Computed values

4H-SiC (P63mc) with Cd on 2.78% of the C sites (1.3×10²¹ cm⁻³), periodic array of neutral dopants, site beside 4 Si (hexagonal), at the undoped r2SCAN lattice, site symmetry 3m, no spin-orbit coupling by TASK on r2SCAN geometries (remark: not checked against measurements; another form is close in energy, and other methods may prefer it) -> calculated mean energy of the third-lowest impurity band in the gap (above the valence band edge) 2.59 eV, calculated bottom of the third-lowest impurity band in the gap (above the valence band edge) 2.20 eV, calculated top of the third-lowest impurity band in the gap (above the valence band edge) 2.86 eV, filling of the third-lowest impurity band in the gap 21 %, share on Cd of the third-lowest impurity band in the gap 28 %, share on Cd's neighbors of the third-lowest impurity band in the gap 28 %